Simulation summary

At the r2SCAN on HSE06 geometries level, Co on Ga's site in zinc-blende GaAs (F-43m) (charge -1, spin 3/2, about Td symmetry, nucleus: As with 4 Ga at 2.45 to 2.46 Å, 10.12 Å from the atom with the most spin, mean of 12 alike) shows a ⁷⁵As NQCC of -1.56 MHz and a ∫(ρ↑ − ρ↓) dV over the atom's Voronoi cell of 0.003 electrons.